Calculated properties

LDA gives the (100) surface plane of Ti2In5 [P4/mbm] (t_film = 9.9 Å) a WF of 3.81 eV.

PBEsol predicts that the (100) surface plane of zircon-type TmVO4 (t_film = 7.1 Å) has a WF of 6.74 eV.

PBEsol gives a neutral Na vacancy in a sheet of NaAlP2Se6 (40-atom cell) a WF of 6.11 eV.

LDA gives the (110) surface plane of MoRuAl [I4mm] (t_film = 10.4 Å) a WF of 4.84 eV.

r²SCAN+rVV10 gives the (10-10) surface plane of WCr2 [P63/mmc] (t_film = 12.4 Å) a WF of 4.57 eV.

HSEsol predicts that the (110) surface of WCu4Al3 [P4/mmm] (5.8 Å film) has a WF of 4.53 eV.

r²SCAN+rVV10 predicts that the (010) surface plane of Zr3Co2Ga4 [C2/m] (t_film = 8.1 Å) has a WF of 4.29 eV.

PBEsol predicts that a 2D form of HfMoSn2Se8 [C2/m] (2 monolayers) (remark: not the ground state; doubtful) has a WF of 5.79 eV.

PBEsol gives the (100) surface plane of BaAuNiSn2 [P4/nmm] (t_film = 4.7 Å) a WF of 2.94 eV.

LDA gives the (010) surface plane of Cu2SnS3 [Imm2] (t_film = 11.4 Å) a WF of 5.05 eV.

r²SCAN gives the (11-20) surface plane of Ti2AgCu3 [P3m1] (t_film = 6.7 Å) a WF of 4.00 eV.

HSE06 gives the (100) surface of Zr3S [I-4] (10.7 Å film) a WF of 3.27 eV.

PBEsol predicts that a (10-10) film of Mn3Sn (about 9 Å thick, with Pt for the outermost Sn) (remark: doubtful) has a WF of 4.95 eV.

r²SCAN+SOC predicts that the (100) surface of BaAg4Sb2 [P42/mnm] (12.7 Å film) has a WF of 4.21 eV.

PBEsol gives the (10-10) surface plane of Ta3Nb3Pt2 [R32] (t_film = 10.5 Å) a WF of 4.16 eV.

r²SCAN gives the (100) surface plane of Ta6Nb [C2/m] (t_film = 10.3 Å) a WF of 4.13 eV.

HSE06 gives the (001) surface of Zr2CuSi4 [Cmcm] (3.7 Å film) a WF of 4.35 eV.

PBEsol+SOC predicts that a 2D form of Zr3VS8 [R-3m] (2 monolayers) has a WF of 5.94 eV.

r²SCAN gives a film with its surfaces parallel to the (110) planes of Cs2Rh2NiS4 (around 8 Å in thickness, indices relative to the ordered structure's axes, outermost S exchanged for Se) (remark: doubtful) a WF of 3.74 eV.

PBEsol gives the (100) surface plane of NbCuAl [I4mm] (t_film = 4.3 Å) a WF of 4.10 eV.

r²SCAN+SOC gives the (100) surface plane of Mg4ScSe5 [I4/mmm] (t_film = 7.7 Å) a WF of 3.18 eV.

HSE06 predicts that the (110) surface of MgRuIrGe [F-43m] (8.5 Å film) has a WF of 4.39 eV.

rev-vdW-DF2 predicts that a 2D form of HfZrTaS6 [P312] (1-layer) has a WF of 5.43 eV.

v2-sregTM predicts that the (100) surface of Sc5GeS5 [C2/m] (11.0 Å film) has a WF of 3.72 eV.